- O8 P1 Sr3 V1 (space group R3m): PBE0 lowest optical-branch frequency at the BZ center (negative for an imaginary mode) -72.23 1/cm
- Al1 Ni1 Pd1 Ti1 (space group F$\bar{4}$3m): r²SCAN+rVV10 volume per atom 13.7 A^3/atom
- B3 In1 N4 (space group P$\bar{4}$m2): PET-OMat-S (machine-learned potential) single-crystal elastic constant C44 171.6 GPa, polycrystalline Poisson's ratio ν (Hill average) 0.225, speed of sound (longitudinal, polycrystalline) 9.838 km/s, transverse acoustic velocity v$_T$ in polycrystalline form 5.859 km/s, θ$_D$^el 971.0 K
- Ag1 Cu1 Ge1 Hg1 S4 (space group I$\bar{4}$): HSE06 harmonic average of the effective mass of holes over crystal directions 0.363 m_0, mixing energy relative to Cu$_2$HgGeS$_4$ and Ag$_2$HgGeS$_4$ in the I$\bar{4}$2m structure 3.981 meV/atom
- Ge2 Pb1 Si1 (space group C2/m), +3% [010] uniaxial strain, lateral dimensions fixed: r2SCAN lowest optical-branch frequency at the BZ center (negative for an imaginary mode) 35.70 1/cm
- Ag2HgSiO4 (space group I-42m): PBEsol lowest optical-branch frequency at the BZ center (negative for an imaginary mode) -34.01 1/cm
- AlB2-type MgB$_2$ (space group P6/mmm), +3% [11$\bar{2}$0] uniaxial strain, lateral dimensions fixed: PBEsol density of electronic states g(E) within roughly 0.2 eV on either side of the Fermi level 0.239 states/eV per atom, Fermi velocity averaged over the Fermi surface 8.338 10⁵ m/s, strain energy E$_s$ 11.19 meV/atom, uniaxial stress (tension positive) 12.09 GPa
- N2 Na1 Ta1 (space group R$\bar{3}$m), at p = 7.5 GPa: r2SCAN calculated band gap 1.53 eV
- Ni3 Rh1 (space group I4/mmm): r²SCAN+rVV10 total magnetic moment per atom 0.83 μB/atom
- Ca1 In1 Mg1 Zn2 (space group F222): r²SCAN+rVV10 calculated band gap 0.00 eV
- Ca1 Ga1 N1 Si1 (space group P4/nmm): LDA formation energy -0.70 eV per atom
- Re1 Ru2 (space group P6$_3$/mmc): HSE06 (remark: doubtful: it includes the strain energy of another functional's geometry) formation energy -0.09 eV per atom